First-principles data

## cerium telluride (CeTe3), freestanding sheet, +1% in-plane biaxial strain
r²SCAN+rVV10 results
remark: doubtful
magnetic moment: 0.20 μB/atom

## hafnium chloride (HfCl4) (space group #13), under uniaxial strain of -1% in the [100] direction
PET-MAD-S 1.6+D3(BJ) (machine-learned potential) results
energy relative to the unstrained cell: 0.156 meV/atom
uniaxial stress, positive in tension: -0.202 GPa

## ZrGeSiO6 (space group P2)
hybrid DFT (HSE06) results
computed smallest direct gap: 6.223 eV

## tantalum vanadium nitride (TaVN2) (space group #174)
LAK results
remark: doubtful: it includes the strain energy of another functional's geometry
formation energy: -1.14 eV/atom